First-principles data

the monoclinic Ba2MgAl2As4 (010) surface (space group C2/m) (8.1 Å film) was studied in r2SCAN meta-GGA, where its mean NN distance equals 2.596 Å, its slab thickness d between the centres of the outermost atoms equals 6.314 Å and its shortest nearest-neighbor distance equals 2.284 Å. the monoclinic CsCuAs (010) surface (space group C2/m) (4.1 Å film) was studied in r²SCAN+SOC (remark: doubtful: it includes the strain energy of another functional's geometry), where its surface energy γ equals 0.61 J m-2. Within r2SCAN meta-GGA, monoclinic calcium orthovanadate (space group C2/m) is found to have a hole effective mass m_h* harmonically averaged over directions of 2.352 m0. Pt-site Cu in orthorhombic VWRhPt (space group Pmmm) (1 in 8) was studied in HSE06 hybrid DFT, where its substitution energy equals 1.94 eV.